formula, symmetry, system, functional, result, observed
K2Mg3AgSb3, P-6, -, r2SCAN, formation energy -0.57 eV per atom, -
LiRb2PS4, "C2/c, no. 15", -, DD-r2SCANH with spin-orbit coupling, theoretical band gap 5.40 eV, -
PtSrP, "P63/mmc, no. 194", -, r2SCAN, density 7.90 g/cm³; energy above competing phases 18 meV/atom; cohesive energy 4.86 eV/atom; states at Fermi level 0.49 per eV per atom, -
Ir3Si, "I4/mcm, no. 140", -, linear response in PBEsol, electron-phonon coupling λ 0.48, -
Pt2CuSi6, I4/mmm, -, r2SCAN, formation energy -0.18 eV per atom, -
Mo5Re3, Im-3m, -, r2SCAN, net magnetic moment 0.00 μB per atom, -
Nb3Si2, P4/mbm, -, r2SCAN, formation energy -0.70 eV per atom, -
Ga2GeI8, "C2/m, no. 12", -, rev-vdW-DF2, volume 39.9 Å³ per atom, -
Mg2Er, "P63/mmc, no. 194", -, r2SCAN, density 4.73 g/cm³; states at Fermi level 0.86 per eV per atom, -
chalcopyrite silver indium disulfide, "I-42d, no. 122", -, r2SCAN with spin-orbit coupling, share of the conduction edge's spins on one axis in r2SCAN 50 %; spin splitting at the conduction edge in r2SCAN 0.000 meV; share of the valence edge's spins on one axis in r2SCAN 50 %; spin splitting at the valence edge in r2SCAN 2 meV; Rashba coefficient of the conduction edge in r2SCAN 0.06 eV Å, -
Cu4MgP2, "P42/mnm, no. 136", -, r2SCAN, shear modulus 47 GPa; Young's modulus 124 GPa, -
HfSc3C2, "R-3m, no. 166", -, r2SCAN, share of sunlight that a flat surface absorbs 57 %; plasmonic quality −ε1/ε2 at 633 nm 0.00; reflectance at 633 nm 46 %; transmittance of daylight through a film 10 nm thick 35 %; contrast of the reflectance between polarisations at 633 nm 2 points; ratio of the second-greatest to the greatest of the three principal plasma energies 1, -
VTaC, "P3m1, no. 156", -, r2SCAN, volume 12.4 Å³ per atom, -
GaTlAs2, "Pmc21, no. 26", "temperature: 300, doping: 20", a relaxation time of 10 fs in r2SCAN with spin-orbit coupling, peak power factor with electrons at 300 K for 10 fs 1.4 μW/(cm K²); peak power factor with holes at 300 K for 10 fs 3.3 μW/(cm K²), -
SiSeS, "I212121, no. 24", -, HSE06, volume 24.6 Å³ per atom, -
AlBeCo, "P4/nmm, no. 129", -, "r2SCAN, from the Fermi surface", mean plasma frequency 3.36 eV, -
MgY3N, "Pm-3m, no. 221", -, r2SCAN, formation energy -0.82 eV per atom, -
4H-carborundum, -, -, r2SCAN+rVV10, density 3.23 g/cm³; energy above competing phases -324 meV/atom; cohesive energy 6.59 eV/atom, "density = 3.2 g/cm³ (4-layer polytype, ceramic, sintered, mixed 4H/6H, powder with 1.69 wt% O); SiC (β (cubic), F-43m): cohesive energy = 6.34 eV per atom"
MgCu2-type Al2Sr, "Fd-3m, no. 227", -, r2SCAN, net magnetic moment 0.00 μB per atom, -
Mn2KSbSe, "I4mm, no. 107", -, HSE06, theoretical least direct gap 1.52 eV, -
ScHgCsSe3, "Pnma, no. 62", -, r2SCAN+rVV10, theoretical band gap 1.51 eV, -
ZnCs2SiO4, "I-4, no. 82", -, HSE06, theoretical least direct gap 5.77 eV, -
GaGeSe, "R-3m, no. 166", -, optB86b-vdW, density 4.98 g/cm³; energy above competing phases 10 meV/atom, -
MnWP2, "P-3m1, no. 164", -, r2SCAN, "spin polarisation of the current, negative for the minority spin 0.0 %; lowest plasma frequency of any direction 3.46 eV; highest plasma frequency of any direction 3.84 eV; resistivity times mean free path 17.1 10⁻¹⁶ Ω m²; resistivity times mean free path, along the best axis 16.9 10⁻¹⁶ Ω m²; resistivity times mean free path, along the worst axis 17.6 10⁻¹⁶ Ω m²", -